Simulation summary

At the harmonic transition-state theory on rev-vdW-DF2 level, the reaction Ru(acac)2(CO)2* + O* → Ru(acac)2(CO)* + CO2* on Ru(0001) (acac: acetylacetonate) (remark: this method missed its lab check on barriers; only an estimate, as no saddle converged) shows a log10 of the forward rate constant in s⁻¹ (200 °C, per site at unit coverages) of -0.3, a log10 of the forward rate constant in s⁻¹ (300 °C, per site at unit coverages) of 2.0, a log10 of the forward rate constant in s⁻¹ (400 °C, per site at unit coverages) of 3.6 and a log10 of the backward rate constant in s⁻¹ (300 °C, per site at unit coverages) of 1.4.

According to harmonic transition-state theory on optB88-vdW//rev-vdW-DF2, the elementary step CH₃C* + * → CH₃* + C* on Cu(111) (remark: the same calculation in rev-vdW-DF2 missed its lab check on barriers) has a log10 of the forward rate constant in s⁻¹ (200 °C) of -11.9, a log10 of the forward rate constant in s⁻¹ (300 °C) of -7.5, a log10 of the forward rate constant in s⁻¹ (400 °C) of -4.5 and a log10 of the backward rate constant in s⁻¹ (300 °C, per site at unit coverages) of 9.0.

According to harmonic transition-state theory on r2SCAN+rVV10//rev-vdW-DF2, the reaction MoH(cyclo[CCHCHCHCH])(CO)3* → MoH(CO)3* + cyclo[CCHCHCHCH]* on Mo(110) (remark: the same calculation in rev-vdW-DF2 missed its lab check on barriers; the barrier may be far too high, as the path may not begin at the reactant's lowest pose) has a log10 of the forward rate constant in s⁻¹ (200 °C) of 5.0, a log10 of the forward rate constant in s⁻¹ (300 °C) of 6.4, a log10 of the forward rate constant in s⁻¹ (400 °C) of 7.4 and a log10 of the backward rate constant in s⁻¹ (300 °C, per site at unit coverages) of 1.1.

At the harmonic transition-state theory on rev-vdW-DF2 level, the dissociation of adsorbed CH₃C(CH)NCHCHNC(CH₂)CH₃ into adsorbed CH₃C(CH)NCHCHNC(CH)CH₃ and H on the Al/Ni-terminated NiAl(110) surface (remark: this method missed its lab check on barriers) shows a log10 of the forward rate constant in s⁻¹ (200 °C) of 9.7, a log10 of the forward rate constant in s⁻¹ (300 °C) of 10.2, a log10 of the forward rate constant in s⁻¹ (400 °C) of 10.7 and a log10 of the backward rate constant in s⁻¹ (300 °C, per site at unit coverages) of 8.5.

According to harmonic transition-state theory on r2SCAN+rVV10//rev-vdW-DF2, the dissociation of adsorbed CH₃CN into adsorbed CH₂CN and H on Co(0001) (remark: the same calculation in rev-vdW-DF2 missed its lab check on barriers) has a log10 of the forward rate constant in s⁻¹ (200 °C) of 2.9, a log10 of the forward rate constant in s⁻¹ (300 °C) of 4.7, a log10 of the forward rate constant in s⁻¹ (400 °C) of 5.9, a log10 of the backward rate constant in s⁻¹ (300 °C, per site at unit coverages) of 7.3 and a log10 of the reaction probability per collision from the gas (300 °C) of 0.0.

At the harmonic transition-state theory on rev-vdW-DF2 level, the bimolecular surface reaction of Al(CH₃)₃ and RhCl₃ adsorbates to Al(CH₃)₃Cl and RhCl₂ adsorbates on the (111) face of rhodium (remark: this method missed its lab check on barriers; close to its periodic image, so may depend on the cell's size; only an estimate, as no saddle converged; further bonds break past the saddle) shows a log10 of the forward rate constant in s⁻¹ (200 °C, per site at unit coverages) of 2.3, a log10 of the forward rate constant in s⁻¹ (300 °C, per site at unit coverages) of 4.2 and a log10 of the forward rate constant in s⁻¹ (400 °C, per site at unit coverages) of 5.7.

At the harmonic transition-state theory on rev-vdW-DF2 level, SiI₂OC(CH₃)(CHC(CH₃)(O))(ads) → SiIOC(CH₃)(CHC(CH₃)(O))(ads) + I(ads) on NiSi₂(111) (Si-terminated) (remark: this method missed its lab check on barriers) shows a log10 of the forward rate constant in s⁻¹ (200 °C) of 7.4, a log10 of the forward rate constant in s⁻¹ (300 °C) of 8.3, a log10 of the forward rate constant in s⁻¹ (400 °C) of 9.0 and a log10 of the backward rate constant in s⁻¹ (300 °C, per site at unit coverages) of 5.8.

At the harmonic transition-state theory on RPBE//rev-vdW-DF2 level, the decomposition of adsorbed Mo(NH)(CO)₃ to adsorbed Mo(CO)₃ and NH over the Mo/N-terminated (001) surface of β-Mo₂N shows a log10 of the forward rate constant in s⁻¹ (200 °C) of 6.9, a log10 of the forward rate constant in s⁻¹ (300 °C) of 8.0, a log10 of the forward rate constant in s⁻¹ (400 °C) of 8.8 and a log10 of the backward rate constant in s⁻¹ (300 °C, per site at unit coverages) of 12.0.

At the harmonic transition-state theory on r2SCAN+rVV10//rev-vdW-DF2 level, the reaction SiH4* → SiH3* + H* on Si-terminated tetragonal MoSi2(112) precovered with 16.9 Si per nm² (1.24 nm² cell) (remark: the same calculation in rev-vdW-DF2 missed its lab check on clean surfaces' barriers; the surface itself rearranges; the layer rearranges into a lower form than its reference; the layer has a lower arrangement that the search missed; counts from the reactant's rearranged layer) shows a log10 of the forward rate constant in s⁻¹ (200 °C) of 7.4, a log10 of the forward rate constant in s⁻¹ (300 °C) of 8.1, a log10 of the forward rate constant in s⁻¹ (400 °C) of 8.6 and a log10 of the backward rate constant in s⁻¹ (300 °C, per site at unit coverages) of -4.1.

At the harmonic transition-state theory on optB88-vdW//rev-vdW-DF2 level, the reaction Ir(C2H4)2(Cp)* + O* → Ir(C2H4)2* + cyclo[CH(O)CHCHCHCH]* on Ir(211) (remark: the same calculation in rev-vdW-DF2 missed its lab check on barriers; only an estimate, as no saddle converged) shows a log10 of the forward rate constant in s⁻¹ (200 °C, per site at unit coverages) of 4.6, a log10 of the forward rate constant in s⁻¹ (300 °C, per site at unit coverages) of 6.6, a log10 of the forward rate constant in s⁻¹ (400 °C, per site at unit coverages) of 8.0 and a log10 of the backward rate constant in s⁻¹ (300 °C, per site at unit coverages) of -4.1.

At the harmonic transition-state theory on r2SCAN+rVV10//rev-vdW-DF2 level, the reaction RuH₂(PF₃)₂* → RuH₂(PF₃)* + PF₃* on Ru/Si-terminated CsCl-type RuSi(110) (remark: the same calculation in rev-vdW-DF2 missed its lab check on barriers; the barrier may be too low, as DFT didn't follow the whole path) shows a log10 of the forward rate constant in s⁻¹ (200 °C) of 0.8, a log10 of the forward rate constant in s⁻¹ (300 °C) of 2.8, a log10 of the forward rate constant in s⁻¹ (400 °C) of 4.2 and a log10 of the backward rate constant in s⁻¹ (300 °C, per site at unit coverages) of 3.1.

According to harmonic transition-state theory on optB88-vdW//rev-vdW-DF2, the dissociation of adsorbed SiCl₄ into adsorbed SiCl₃ and Cl on the Co/Si-terminated CoSi₂(110) surface (remark: the same calculation in rev-vdW-DF2 missed its lab check on barriers; the saddle is mainly another motion than the bond's breaking) has a log10 of the forward rate constant in s⁻¹ (200 °C) of 6.8, a log10 of the forward rate constant in s⁻¹ (300 °C) of 7.8, a log10 of the forward rate constant in s⁻¹ (400 °C) of 8.4, a log10 of the backward rate constant in s⁻¹ (300 °C, per site at unit coverages) of 0.1 and a log10 of the reaction probability per collision from the gas (300 °C) of -3.6.

At the harmonic transition-state theory on optB88-vdW//rev-vdW-DF2 level, the elementary step CH₃Cl* → CH₃* + Cl* on the Si-terminated (011) surface of PtSi (axes b < a < c) (remark: the same calculation in rev-vdW-DF2 missed its lab check on barriers) shows a log10 of the forward rate constant in s⁻¹ (200 °C) of 8.0, a log10 of the forward rate constant in s⁻¹ (300 °C) of 8.8, a log10 of the forward rate constant in s⁻¹ (400 °C) of 9.3, a log10 of the backward rate constant in s⁻¹ (300 °C, per site at unit coverages) of -13.4 and a log10 of the reaction probability per collision from the gas (300 °C) of -3.0.

At the harmonic transition-state theory on RPBE//rev-vdW-DF2 level, the surface reaction Ti(NH)Br₂(ads) → Ti(HBr)NBr(ads) on TiN(100) with N/Ti termination shows a log10 of the forward rate constant in s⁻¹ (200 °C) of -16.9, a log10 of the forward rate constant in s⁻¹ (300 °C) of -11.6, a log10 of the forward rate constant in s⁻¹ (400 °C) of -7.9 and a log10 of the backward rate constant in s⁻¹ (300 °C) of 10.6.

According to harmonic transition-state theory on optB88-vdW//rev-vdW-DF2, the reaction Ta((CH3)3CN)(N(CH3)2)2(NH3)* → Ta((CH3)3CN)(N(CH3)2)2* + NH3* on N-terminated ε-TaN(10-11) (remark: the same calculation in rev-vdW-DF2 missed its lab check on barriers) has a log10 of the forward rate constant in s⁻¹ (200 °C) of 10.5, a log10 of the forward rate constant in s⁻¹ (300 °C) of 11.2, a log10 of the forward rate constant in s⁻¹ (400 °C) of 11.6 and a log10 of the backward rate constant in s⁻¹ (300 °C, per site at unit coverages) of -2.8.

At the harmonic transition-state theory on rev-vdW-DF2 level, the reaction Al(CH3CH(CH2)CH3)(Cp)* → Al(CH3CH(CH2)CH3)* + (Cp)* on Al-terminated Al3Ti(110) (remark: this method missed its lab check on barriers; the saddle has no imaginary mode on a rigid slab) shows a log10 of the forward rate constant in s⁻¹ (200 °C) of 10.1, a log10 of the forward rate constant in s⁻¹ (300 °C) of 10.5, a log10 of the forward rate constant in s⁻¹ (400 °C) of 10.8 and a log10 of the backward rate constant in s⁻¹ (300 °C, per site at unit coverages) of 9.2.

At the harmonic transition-state theory on rev-vdW-DF2 level, O atom transfer from adsorbed RuO₂ to the Al-terminated RuAl(100) surface, leaving RuO* (remark: this method missed its lab check on barriers; an earlier saddle may be higher; only an estimate, as no saddle converged) shows a log10 of the forward rate constant in s⁻¹ (200 °C) of 6.6, a log10 of the forward rate constant in s⁻¹ (300 °C) of 7.6, a log10 of the forward rate constant in s⁻¹ (400 °C) of 8.3, a log10 of the backward rate constant in s⁻¹ (300 °C, per site at unit coverages) of 8.0 and a log10 of the reaction probability per collision from the gas (300 °C) of 0.0.

At the harmonic transition-state theory on r2SCAN+rVV10//rev-vdW-DF2 level, the reaction SiHOC(CH3)(CHC(CH3)(O))* → SiOC(CH3)(CHC(CH3)(O))* + H* on Ni/Si-terminated NiSi(111) (remark: the same calculation in rev-vdW-DF2 missed its lab check on barriers; the saddle has no imaginary mode on a rigid slab; the saddle is mainly another motion than the bond's breaking) shows a log10 of the forward rate constant in s⁻¹ (200 °C) of 7.9, a log10 of the forward rate constant in s⁻¹ (300 °C) of 8.6 and a log10 of the forward rate constant in s⁻¹ (400 °C) of 9.1.

At the harmonic transition-state theory on optB88-vdW//rev-vdW-DF2 level, the dissociation of adsorbed WOCl₂ into adsorbed WCl₂ and O on W(110) (remark: the same calculation in rev-vdW-DF2 missed its lab check on barriers; no saddle, as the path falls straight to the products) shows a log10 of the forward rate constant in s⁻¹ (200 °C) of 8.5, a log10 of the forward rate constant in s⁻¹ (300 °C) of 9.1, a log10 of the forward rate constant in s⁻¹ (400 °C) of 9.6 and a log10 of the backward rate constant in s⁻¹ (300 °C, per site at unit coverages) of 1.8.